Na2GeOSe2 [No. 36] by r2SCANh => magnetization M 0.00 μB per atom
RhTeI [No. 156] by rev-vdW-DF2 => magnetization M 0.00 μB per atom
SnTl2S3 [No. 11] by r2SCAN+rVV10 => magnetization M 0.00 μB per atom
Zr2TeBr6 [No. 12] by r2SCAN+rVV10 => magnetization M 0.00 μB per atom
FeTlS2 [No. 46] by DFT-r2SCAN => magnetization M 0.00 μB per atom
FeNaS2 [No. 122] by DFT-HSE06 => magnetization M 0.00 μB per atom
GaNiFe [No. 194] by DFT-r2SCAN => magnetization M 1.03 μB per atom
Si3H3OBr7·2H2O [No. 1] by DFT-r2SCAN => magnetization M 0.00 μB per atom
GaCoLuGe [No. 63] by DFT-r2SCAN => magnetization M 0.00 μB per atom
ReLaRa2O6 [No. 225] by DFT-HSE06 => magnetization M 0.00 μB per atom
Fe7O12 [No. 148] by r2SCAN+U => magnetization M 0.11 μB per atom
NiLiF3 [No. 148] by r2SCAN+rVV10 (remark: the magnetic order is undecided) => magnetization M 0.00 μB per atom
UTc2Sn [P63/mmc] by DFT-PBE => magnetization M 0.00 μB per atom
CoFeF6 [C2/m] by r2SCAN+U => magnetization M 0.00 μB per atom
Zr2LuTe2 [No. 107] by DFT-PBE => magnetization M 0.00 μB per atom
Al2CuPN4 [No. 31] by DFT-r2SCAN => magnetization M 0.00 μB per atom
Mn5Co3O12 [No. 146] by r2SCAN+U => magnetization M 0.40 μB per atom
BeNiSi [No. 164] by DFT-PBEsol => magnetization M 0.00 μB per atom
Ni12Mn2P7 [No. 174] by DFT-r2SCAN (remark: the magnetic order is undecided) => magnetization M 0.31 μB per atom
PdLa2As2 [No. 194] by r2SCAN+rVV10 => magnetization M 0.00 μB per atom
Li4OsO5 [C2/c] by DFT-r2SCAN => magnetization M 0.00 μB per atom
Sn2RuLa [No. 63] by DFT-PBE => magnetization M 0.00 μB per atom
InPt2Lu [No. 44] by DFT-r2SCAN => magnetization M 0.00 μB per atom
V3Na3O8 [No. 164] by r2SCAN+U => magnetization M 0.00 μB per atom